TiAl2 (Cmmm) was studied in AM05, where its N(E) within ~0.2 eV of E_F equals 0.430 states/eV per atom. Within HSE06, Sr2ZnAgP2 (P-6m2) is found to have a N(E) within ~0.2 eV of E_F of 0.445 states/eV per atom. Within r²SCAN+SOC, MgZr3N (Pmmm) (-1.2% biaxial strain in the (100) plane) is found to have a N(E) within ~0.2 eV of E_F of 0.484 states/eV per atom, an energy difference ΔE with respect to the unstrained lattice of 4.382 meV per atom and a mean biaxial stress (tension positive) of -3.096 GPa. Ta3V3N4 (P4mm) was studied in v2-sregTM, where its N(E) within ~0.2 eV of E_F equals 0.441 states/eV per atom. Within r2SCAN, Co5Al (Cmmm) is found to have a N(E) within ~0.2 eV of E_F of 0.588 states/eV per atom, a spin polarization ratio near the Fermi energy of -51.17 % and a max. atomic spin moment m_s of 1.793 μB. Cd4Bi2O (I4/mmm) was studied in vdW-DF3-opt1, where its N(E) within ~0.2 eV of E_F equals 0.338 states/eV per atom. ZrTiNi (P4/nmm) was studied in HSE06, where its N(E) within ~0.2 eV of E_F equals 0.657 states/eV per atom, its polycrystalline shear modulus in the Voigt-Reuss-Hill approximation equals 49.74 GPa, its Young's modulus E in the Hill approximation equals 133.2 GPa, its c11 equals 224.2 GPa, its c12 equals 83.44 GPa and its c13 equals 112.1 GPa. Cu3Te2 (P-3m1) was studied in PBEsol+D3(BJ), where its N(E) within ~0.2 eV of E_F equals 0.305 states/eV per atom.